Compound; Space group; Case; Theory; Remark; Result
zircon (ZrSiO4); -; pair made of an Al-for-Si substitution and a P-for-Si substitution, in its lowest form at each charge; DD-r2SCAN; not checked against measurements; "(+/0) charge transition level above the VBM 1.11 eV; linear pressure coefficient of ε(+1/0) − E_VBM -5 meV/GPa; d(EC − ET)/dp, +1/0 level 32 meV/GPa"
paratellurite (tellurium(IV) oxide); -; Zn interstitial; r2SCAN with HSE06 band edges; "a lower state may be missing; the host's gap may be too narrow; the carriers probably lie mostly on the host's atoms"; "(0/2-) charge transition level above the VBM 3.03 eV; (0/2-) charge transition level below the CBM 1.14 eV"
α-quartz SiO2; P3221; Tc on Si's site, net spin 2 μB at charge +1 and 1 μB at charge 0; DD-r2SCAN; the spin is unsure; "(+/0) charge transition level above the VBM 4.93 eV; (+/0) charge transition level below the CBM 5.65 eV"
substrate-free 1L 2H-MoSe2 with one B adatom; -; -; rev-vdW-DF2; "the same atoms are lower as another defect; such values missed their lab check"; "(2+/+) charge transition level above the VBM -0.72 eV; (2+/+) charge transition level below the CBM 2.21 eV; (+2/+1) charge transition level relative to the vacuum level -6.25 eV; (+/0) charge transition level above the VBM 0.75 eV; (+/0) charge transition level below the CBM 0.74 eV; (+1/0) charge transition level relative to the vacuum level -4.78 eV"
BN; F-43m; vacancy of B, net spin 2 μB at charge +1 and 3 μB at charge 0, in a metastable form at charge +1; HISS; "may be a broken-symmetry spin state; this method missed its lab check"; "(+/0) charge transition level above the VBM 0.75 eV; (+/0) charge transition level below the CBM 5.90 eV"
cubic C (carbon); Fd-3m; B interstitial, net spin 0 μB at charge -1 and 1 μB at charge -2, in a metastable form at charge -1; HISS; "the same atoms are lower as another defect; this method missed its lab check"; "(-/2-) charge transition level above the VBM 5.24 eV; (-/2-) charge transition level below the CBM 0.78 eV"
S_ad on free-standing ML InSe; -; -; r2SCAN+rVV10 + SOC; "the same atoms are lower as another defect; such values missed their lab check"; "(+/0) charge transition level above the VBM -0.21 eV; (+/0) charge transition level below the CBM 2.26 eV; (+1/0) charge transition level relative to the vacuum level -6.45 eV; (0/-) charge transition level above the VBM 2.40 eV; (0/-) charge transition level below the CBM -0.36 eV; (0/-1) charge transition level relative to the vacuum level -3.84 eV"
monoclinic ZrO2; P21/c; Ge on Zr's site next to N on O's site, in its lowest form at each charge; HSE06; "its two charges lie on unlike sites or axes; not checked against measurements"; "(3+/+) charge transition level above the VBM 2.13 eV; linear pressure coefficient of ε(+3/+1) − E_VBM -9 meV/GPa; d(EC − ET)/dp, +3/+1 level 5 meV/GPa"